First-principles data

monoclinic Ni5Pd2Co2 (No. 12); EAM (force field); compression modulus 160 GPa
rhombohedral Y2PTe (No. 166); HSE06; compression modulus 77 GPa
Ta2Nb4Al7 (R-3m); SevenNet-l3i5 (machine-learned potential); compression modulus 158 GPa
monoclinic Ga4B2N4AsP (No. 8); PBEsol; compression modulus 167 GPa
orthorhombic PtCaGe (No. 44); PBEsol; compression modulus 99 GPa
InGa4P3NSb (Cm); PET-OMat-S (machine-learned potential); compression modulus 70 GPa
orthorhombic Sn6Ir2CuRh3Ba3 (No. 22); PET-MAD-S 1.6 (machine-learned potential); compression modulus 62 GPa
VIn4 (Im-3m); MACE-MPA-0 (machine-learned potential); compression modulus 54 GPa
monoclinic Ga2Ag8Sb (No. 12); r2SCAN; compression modulus 91 GPa
orthorhombic IrMoRe2Ta4 (No. 47); PBEsol; compression modulus 286 GPa
hexagonal AlRbPH (No. 186); PET-OMat-S (machine-learned potential); compression modulus 35 GPa
tetragonal PdPt5V4 (No. 123); MACE-MPA-0 (machine-learned potential); compression modulus 228 GPa
MnNi3Te4 (P-43m); MACE-MPA-0 (machine-learned potential) (remark: not the ground state); compression modulus 32 GPa
Co6NiCu3 (P3m1); EAM (force field); compression modulus 156 GPa
rhombohedral W6Ti (No. 148); PET-OMAD-S (machine-learned potential); compression modulus 262 GPa
triclinic MoTaTi2C3 (No. 2); PET-MAD-S 1.6 (machine-learned potential); compression modulus 193 GPa
KAg3ZrS4 (P-43m); MACE-MPA-0+D3(BJ) (machine-learned potential); compression modulus 38 GPa
rhombohedral TaAu3Se3S (No. 160); PBEsol; compression modulus 37 GPa
BaCa2P2 (P-3m1); PET-MAD-S 1.6 (machine-learned potential); compression modulus 40 GPa
rhombohedral Zn2Hg2Cd3S7 (No. 160); PBEsol; compression modulus 64 GPa
monoclinic PdIrLa2 (No. 11); PET-MAD-S 1.6 (machine-learned potential); compression modulus 74 GPa
tetragonal Al2GeTe (No. 122); BEEF-vdW; compression modulus 48 GPa
tetragonal SnNiBaGe2 (No. 107); SevenNet-0 (machine-learned potential); compression modulus 60 GPa
tetragonal Rh3TaTi2 (No. 123); PBEsol; compression modulus 229 GPa
rhombohedral Pt6ZnMg3Si2 (No. 160); PET-OMAD-S (machine-learned potential); compression modulus 162 GPa
hexagonal Pt5Co (No. 189); PBEsol; compression modulus 269 GPa
rhombohedral PtIr3Eu2 (No. 166); MACE-MPA-0 (machine-learned potential); compression modulus 164 GPa
rhombohedral Ga2Fe3 (No. 166); PET-OMat-S (machine-learned potential); compression modulus 116 GPa
monoclinic SrBaGe4Sb4 (No. 10); PBEsol; compression modulus 46 GPa
monoclinic ZnMnF4 (No. 14); PBEsol (remark: not the ground state); compression modulus 103 GPa
monoclinic Ga2Cd3La2 (No. 12); PBEsol; compression modulus 64 GPa
tetragonal AgPt3La2Si4 (No. 115); PBEsol; compression modulus 147 GPa